Within rVV10, Fe replacing Mo in hexagonal MoNbTe4 [P-6m2, No. 187] (1 out of 4) is found to have a density of states within about 0.4 eV of the Fermi energy of 0.614 states/eV per atom, a near-EF spin polarization of 10.28 %, a total magnetic moment per cell of 1.415 μ_B and a maximum atom-resolved spin moment of 1.791 μ_B.
an antifluorite Li2Se(111) slab (10.3 Å thin film) was studied in LDA, where its specific surface energy equals 0.40 J/m2.
Within PBEsol, a monoclinic ordered Ge0.5Si0.5O2(010) slab [P2_1/c, No. 14] (6.5 Å thin film) is found to have an E_vac − E_CBM of 5.47 eV.
Within PBE, the (100) surface of Ag2In5 [C2/m] (10.0 Å film) (remark: doubtful: the cells may differ in a second way, such as a distortion that only some of them made, so their differences needn't come from the stated change) is found to have a work function Φ of 3.81 eV.
a rhombohedral ordered PbSe0.5Te0.5(11-20) slab [R-3m, No. 166] (6.7 Å thin film) was studied in r²SCAN (remark: doubtful: it includes the strain energy of another functional's geometry), where its specific surface energy equals 0.52 J/m2.
The (100) surface of BiSi2NbO8 [I-4m2] (3.4 Å film) was studied in r²SCAN, where its ⟨dNN⟩ equals 1.706 angstrom, its slab thickness between the outermost nuclei equals 2.562 angstrom and its separation of the closest pair of atoms equals 1.607 angstrom.
Fe substituting for Cd in CdCr2Se4 [I41/amd] (1 in 4) was studied in r²SCAN, where its unit-cell parameter a equals 7.607 angstrom, its c-axis lattice parameter equals 10.73 angstrom, its average nearest-neighbor distance at the 4-coordinate dopant site equals 2.472 angstrom and its change in cell volume per atom equals -1.728 %.
tetragonal BaLiAgGeSe4 [I-4, No. 82] was studied in PBEsol, where its CBM effective mass equals 0.40 m0.
S replacing Te (site 4 of 4) in tetragonal Ni11Ge2Te4 [P4mm, No. 99] (25% S-doped) was studied in PBE+D3(BJ), where its density of states within about 0.4 eV of the Fermi energy equals 0.650 states/eV per atom.
Within PBEsol, WMoN2 [Pmm2] is found to have a unit-cell parameter a of 2.844 angstrom, a lattice parameter b of 2.849 angstrom, a c-axis lattice parameter of 9.858 angstrom, a volumetric mass density of 12.80 g/cc, a ⟨dNN⟩ of 2.163 angstrom and a separation of the closest pair of atoms of 2.143 angstrom.
Within PBE, tetragonal Mg3Cu2As2Te [P4/mmm, No. 123] is found to have a density of states within about 0.4 eV of the Fermi energy of 0.315 states/eV per atom.
CuAu-I Al0.5Ga0.5As was studied in PW91, where its calculated band gap equals 0.84 eV.
The neutral Al vacancy (next to 3 As and 1 P) in orthorhombic Al3PAs2 [Imm2, No. 44] (54-atom supercell, elemental reference states) was studied in LDA (remark: doubtful: it includes the strain energy of another functional's geometry), where its formation energy E_f equals 4.35 eV.
Within BLYP, Se substituting for S (next to 2 Hf and 2 Te) in a sheet of Hf2Te3S3 (16.7% Se) (remark: doubtful) is found to have a work function Φ of 4.51 eV.
A 2D form of monoclinic TlGeF3 [P2_1/m, No. 11] (1-layer) was studied in HSE06@PBE, where its calculated Eg (direct) equals 5.511 eV.
monoclinic ordered NiGe0.5Si0.5 [P2_1/m, No. 11] was studied in LDA (remark: doubtful: it includes the strain energy of another functional's geometry), where its ΔHf equals -0.47 eV/atom.
Within r²SCAN, a trigonal GaAl2P3(11-20) slab [P3m1, No. 156] (3.9 Å thin film) is found to have an E_vac − E_CBM of 3.66 eV.
Within PET-OMAD-S (machine-learned potential), a half-Heusler MgCuSn(110) slab (8.7 Å thin film) is found to have a specific surface energy of 0.95 J/m2.
Within revPBE+D3(BJ), P replacing C in 2H-SiC [P6_3mc, No. 186] (1 out of 24) (remark: doubtful) is found to have a total magnetic moment per cell of 0.406 μ_B and a maximum atom-resolved spin moment of 0.005 μ_B.
cubic BaH2 [Fm-3m, No. 225] was studied in HSE06@PBE, where its calculated max. energy gap near EF equals 2.171 eV and its calculated highest occupied to lowest unoccupied eigenvalue gap equals 2.171 eV.
Within rev-vdW-DF2, monoclinic W3Te5S [Cm, No. 8] is found to have an average distance between S and its 3 nearest neighbours of 2.415 angstrom and an average distance between Te and its 3 nearest neighbours of 2.740 angstrom.
Within PBEsol, a hexagonal YSc(11-20) slab [P-6m2, No. 187] (10.3 Å thin film) is found to have a ⟨dNN⟩ of 3.233 angstrom, a slab thickness between the outermost nuclei of 8.742 angstrom and a separation of the closest pair of atoms of 3.179 angstrom.
Within PBEsol, monoclinic TiGe3O8 [P2, No. 3] is found to have an average volume per atom of 9.5 Å³ per atom.
Within PBE+D3(BJ), As substituting for Se in HfZr2S5Se [P3m1] (1 in 4) is found to have a unit-cell parameter a of 3.629 angstrom, an average nearest-neighbor distance at the 3-coordinate dopant site of 2.729 angstrom and a change in cell volume per atom of -0.668 %.